Computed values

GaS(0001) with a BaI2(001) overlayer by r2SCAN+rVV10 → work of separation 0.198 J/m², shortest distance across 3.55 Å, interface dipole 0.267 eV
Pnma LaGaO3(100) on F-43m AlAs(110) by r2SCAN+rVV10 → work of separation 1.96 J/m², shortest distance across 1.82 Å, interface dipole -2.19 eV
Nb(100) contact to ML antimonene by r2SCAN+rVV10 with HSE06 band edges (remark: the sheet didn't stay whole; this method failed a lab check: a barrier's change between two contacts, against spectra) → electron barrier 1.22 eV, hole barrier 0.252 eV
P42/mnm SnO2(100) on R-3m SmSI(0001) by r2SCAN+rVV10 with HSE06 band edges (remark: 4f levels left out) → valence offset (film less substrate) -2.35 eV, conduction offset (film less substrate) -2.68 eV
Ca2PI(0001) with a CrSb(0001) overlayer by r2SCAN+rVV10 → shortest distance across 2.83 Å, interface dipole -0.291 eV
KNdTe2(0001) with an Ir(111) overlayer by r2SCAN+rVV10 → shortest distance across 3.37 Å, interface dipole 3.22 eV
ScTi3N4 in Cmmm, orthorhombic by r2SCAN → bulk modulus 274 GPa
P63/mmc Ti2GaC(10-10) on I-42d AgInSe2(101) by r2SCAN+rVV10 → shortest distance across 2.49 Å, interface dipole -0.810 eV
Fm-3m CaF2(110) on P-4m2 HgCdTe2(100) [zincblende (110)] by r2SCAN+rVV10 → work of separation 0.251 J/m², shortest distance across 2.27 Å, interface dipole -1.14 eV
NiAl(110)/RbLuO2(10-14) interface, coincidence cell 3 by r2SCAN+rVV10 with HSE06 band edges (remark: this method failed a lab check: a barrier's change between two metals on one substrate) → electron barrier 2.57 eV, hole barrier 2.60 eV
Pmmn Cu3Sn(001) on I4/mmm WSi2(001) by r2SCAN+rVV10 → work of separation 2.26 J/m², shortest distance across 2.31 Å, contact potential -0.0398 eV
Ba3Y4O9 in R32 by r2SCAN → formation energy -3.46 eV per atom
amorphous Sc0.8Ti0.2O1.6 on 4H-SiC by r2SCAN (remark: a learned potential made the glass) → insulator density 3.59 g/cm³, insulator's optical permittivity 4.29
two-layer MgBr2 by r2SCAN+rVV10 (remark: this method failed a lab check: normal stiffness) → normal stiffness 38.3 GPa/nm
LiSr2Ni16 in R3m, rhombohedral by r2SCAN → largest atomic moment 0.75 μB, magnetisation 0.44 T, size of the spin polarisation at Fermi level 72 %, lead of parallel spins over the best other order 44 meV per magnetic atom
trigonal SiO2(10-10) with a Hf3AlN(021) overlayer, coincidence cell 2 by r2SCAN+rVV10 → shortest distance across 1.83 Å, interface dipole 0.0629 eV